First-principles data

KO3I [P21/m], (010) surface, 12.7 Å film by SCAN => electron affinity 2.65 eV